Calculated properties

Formula & Symmetry & Case & Functional & Remark & Result \\
\hline
rutile-type TiO2 with 1 substitutional Zn on the Ti sublattice and 2 interstitial H per 16-formula-unit cell & - & stress-free P-1 cell, most stable ordering found, in the frame of the ideal rutile cell with a ≤ b & DFT (LDA) & the same calculation in PBEsol on the r2SCAN+rVV10 structure missed its lab check; the rutile cell can't hold a distortion that may lower it & optical permittivity along a 6.87; optical permittivity along b 6.97; optical permittivity along c 8.13 \\
short-circuited CoSi2(001)/Hf0.5Zr0.5O2(001)/CoSi2(001) capacitor with a ferroelectric Pca2_1 film and Si-terminated electrodes & - & 8 cation planes thick, ordered alloy, fluorite-type CoSi2 strained to fit the film, abrupt single-domain model, polarization counted from cubic fluorite, with 1/2 H added for each outermost cation at its top interface & PBEsol with a finer k-mesh on r2SCAN+rVV10 geometries & not checked against measurements; the electrode is strained by up to 5.1% & energy difference between the polarities (polarized up minus down) 0.49 J/m² \\
gas-phase reaction between SiBr4 and SiF2 yielding the insertion product SiBr3SiBrF2 & - & - & ωB97X-D3(BJ) & - & reaction entropy at 298 K and 1 bar -153.4 J/(mol K); zero-point contribution to the reaction enthalpy 7.4 kJ/mol \\
Co(CH3N(CH3)CH2CHN(CH3)CH3)Cl2* on Co(0001) & - & - & r2SCAN+rVV10//rev-vdW-DF2 & the same calculation in rev-vdW-DF2 missed its lab check; some starts fell apart, so it may be short-lived & formation energy (against Co(s), CH4(g), NH3(g), HCl(g) and H2(g)) 3.35 eV \\
monoclinic Ga2O3 & - & complex of oxygen-site carbon and lithium in an interstitial position, charge 0, spin 1/2, on the O site with 4 Ga at a mean 2.01 Å, about C1 symmetry, nucleus: Ga with 5 O at 1.95 to 2.17 Å and 1 C at 2.05 Å, 2.05 Å from the atom with the most spin & DD-PBE0 on HSE06 geometries & this charge is never the stable one & quadrupole coupling eQVzz/h of ⁶⁹Ga -36.3 MHz; net spin on the atom (in its Voronoi cell) 0.021 electrons \\
amorphous phase of In-Ga-Zn-O with 3:1:2 cation stoichiometry & - & O atom (bonded to 4 In and 1 Zn; to 3 In and 1 Zn without the defect; 3.10 Å from the defect) at an O vacancy holding two H (charge +2; as one H on metal and a hydroxyl; the missing O was bonded to 4 In; nearest metals In at 2.1 Å, In at 2.3 Å, In at 2.3 Å, In at 2.6 Å and Ga at 3.5 Å) & DFT-r2SCAN & not checked against measurements; a learned potential made the glass; without the cell's charged background, about 0.2 eV higher per unit of positive charge; with the core hole its sign may differ & initial-state O 1s binding-energy shift (relative to its element's mean in the defect-free film) 0.00 eV; initial-state O 1s binding-energy shift (relative to the same atom without the defect) 0.15 eV \\
amorphous As2Se3 network & - & one N2 molecule, one amorphous cell, at the diffusion path's bottleneck, nearest atom 2.17 Å from its center in the gas-free matrix, minimum penetrant–matrix distance N–As 2.96 Å & transition-state theory on r2SCAN+rVV10 & not checked against measurements; a learned potential made the glass; one of the path's saddles is unconfirmed, so the barrier may be too low; a lower path may be missing; the top is approximate, as no saddle converged; uncertain by an order of magnitude or more; a real film may be far more permeable & log10 of the permeability in mol/(m s Pa) (that cell's, dilute gas, 25 °C) -31.6; log10 of the permeability in mol/(m s Pa) (that cell's, dilute gas, 200 °C) -25.4; log10 of the permeability in mol/(m s Pa) (that cell's, dilute gas, 400 °C) -22.1 \\
monoclinic HfO2 & P21/c & Nb on Hf's site next to interstitial O, charge -2, spin 1/2, about C1 symmetry, nucleus: Hf with 7 O at 2.04 to 2.24 Å, 4.14 Å from the atom with the most spin & DFT-HSE06 & hardly checked against measurements for such a metal; the isotropic part lacks core polarization & isotropic ¹⁷⁷Hf hyperfine coupling a 3.95 MHz; axial ¹⁷⁷Hf hyperfine coupling b (A∥ = a + 2b) 0.36 MHz \\
a-InGaZnO4 (cooling rate 3 K/ps) & - & In atom (with a share of the trapped electrons; neighbours O at 2.09, 2.15, 2.29 and 2.33 Å; nearest metal In at 2.67 Å; 3.69 Å from the defect) at interstitial H (charge -1; as a hydroxyl; nearest metals Ga at 2.4 Å, Zn at 2.4 Å, In at 2.5 Å, In at 2.8 Å and Ga at 3.3 Å) & DFT-r2SCAN & not checked against measurements; a learned potential made the glass; it may ionize in a larger cell; metals trap two of the electrons, and in HSE06 such forms are almost never as stable as charge +1; includes a lasting rearrangement of the glass; without the cell's charged background, about 0.2 eV higher per unit of positive charge; with the core hole its sign may differ & initial-state In 1s binding-energy shift (relative to its element's mean in the defect-free film) 0.24 eV; initial-state In 1s binding-energy shift (relative to the same atom without the defect) -0.19 eV \\
2H-AlN & - & complex of aluminum-site silicon and interstitial nitrogen, charge +1, spin 1/2, about Cs symmetry, nucleus: Al with 5 N at 1.85 to 2.20 Å, 2.2 Å from the atom with the most spin, mean of 2 alike & PBEsol on HSE06 geometries & the isotropic part lacks core polarization & isotropic ²⁷Al hyperfine coupling a 20.9 MHz; axial ²⁷Al hyperfine coupling b (A∥ = a + 2b) 2.82 MHz \\
otherwise H-covered Ge(110) & - & band of the scissor of BH2 bonded to Ge (one mode per cell) at the reacting site after the step BH3(g) → BH2* + H* (at two bonded surface atoms (bare Ge and bare Ge)), 1.4 nm² cell & rev-vdW-DF2 & the product may have lower forms & harmonic wavenumber 1076 cm-1 \\
amorphous gallium-zinc oxide (5:1 Ga:Zn) & - & O atom (bonded to 3 Ga; 2.69 Å from the defect) at an O vacancy (charge 0; the missing O was bonded to 2 Ga and 1 Zn; nearest metals Ga at 1.2 Å, Ga at 1.6 Å, Zn at 2.5 Å, Ga at 3.1 Å and Ga at 3.3 Å) & DFT-r2SCAN & such values missed their lab check; a learned potential made the glass & quadrupole coupling C_Q of ¹⁷O 5.99 MHz; field-gradient asymmetry η 0.39 \\